When the gallium–molybdenum complex (GaIn–MoIn) in bixbyite In₂O₃ (Ia-3, cubic) (charge +2, spin 1/2, on the In site with 6 O at a mean 2.19 Å and the In site with 6 O at a mean 2.19 Å, about C1 symmetry, nucleus: In with 6 O at 2.14 to 2.34 Å, 3.39 Å from the atom with the most spin) is calculated with PBEsol on HSE06 geometries, the quadrupolar coupling constant CQ of ¹¹⁵In is 180 MHz and the spin density integrated over the atom's Voronoi cell is 0.004 electrons.
When a tungsten atom occupying an indium lattice site (WIn) in monoclinic indium gallium zinc oxide InGaZnO₄ (P2/m, monoclinic) (Ga and Zn ordered in rows, charge +1, spin 1, on the In site with 6 O at a mean 2.19 Å, about C2h symmetry, nucleus: In with 6 O at 2.14 to 2.24 Å, 3.33 Å from the atom with the most spin, mean of 4 alike) is calculated with HSE (remark: sensitive to the k-mesh), the quadrupolar coupling constant CQ of ¹¹⁵In is 154 MHz, the EFG asymmetry parameter η is 0.62, the spin density integrated over the atom's Voronoi cell is 0.018 electrons, the PAW-sphere s spin population of the atom is 0.016 electrons, the l = 1 component of the spin population in the atom's PAW sphere is 0.005 electrons and the d-orbital spin population in the atom's PAW sphere is 0.001 electrons.